## NbW3Se4Te4 (P3m1), neutral W-on-Se antisite (site 2 of 4), 36-atom cell
BEEF-vdW results
density of states within about 0.4 eV of the Fermi level: 0.362 states/eV per atom

## MgPd3P (P-1), neutral palladium-on-phosphorus antisite defect, 30-atom cell
hybrid DFT (HSE06) results
density of states within about 0.4 eV of the Fermi level: 0.312 states/eV per atom

## SrCaO4 (C2/m), (010) surface, 7.1 Å film
DFT (r2SCAN) results
electron affinity: 1.24 eV

## NiAgAl3 (R3m), neutral Ni vacancy, 35-atom cell
DFT (r2SCAN) results
mean outward shift of the defect site's first shell of neighbours: 0.021 Å
largest shift of a host atom: 0.179 Å

## (001)-oriented NbCo surface (Pnma), 7.5 Å film
GAM results
work function: 3.89 eV

## ZrCoGa (P-62m)
MN15-L results
density of states within about 0.4 eV of the Fermi level: 0.672 states/eV per atom

## (110)-oriented Nb3Ag2 surface (I4/mmm), 4.7 Å film
HISS results
work function: 4.29 eV

## SrCuO2 (Cmcm), zinc dopant on a copper site, 1 in 8
DFT-PBEsol results
density of states within about 0.4 eV of the Fermi level: 0.210 states/eV per atom

## Ru2AgNi3 (Pm)
hybrid DFT (HSE06) results
theoretical band gap: 0.00 eV

## FeRu3CoNi2 (Amm2)
PET-OMat-S (machine-learned potential) results
remark: doubtful: the cell and its end members may not have kept one structure
energy of mixing from Fe4CoNi2 and Ru4CoNi2 in the Fmm2 structure: 24.38 meV/atom

## MgIrRhAl (F-43m), neutral aluminum-on-iridium antisite defect, 32-atom cell
DFT (r2SCAN) results
mean outward shift of the defect site's first shell of neighbours: 0.096 Å
largest shift of a host atom: 0.118 Å

## Zr3TiN4 (I4/mmm), neutral N vacancy (next to 1 Ti and 5 Zr), 32-atom cell
r²SCAN+rVV10 results
density of states within about 0.4 eV of the Fermi level: 0.379 states/eV per atom

## Y3AsP2O12 (C222)
hybrid DFT (HSE06) results
theoretical band gap: 6.03 eV

## ScHfN (P3m1)
r²SCAN+SOC results
density of states within about 0.2 eV of the Fermi level: 0.676 states/eV per atom
mean Fermi velocity: 2.899 10⁵ m/s

## (010)-oriented CuBiO2 surface (C2/m), 5.4 Å film
hybrid DFT (HSE06) results
surface energy: 0.45 J/m2

## TiW2NbO8 (Pmmm), neutral tungsten vacancy (site 1 of 2), 36-atom cell, from the pure elements
DFT (r2SCAN) results
formation energy: 0.08 eV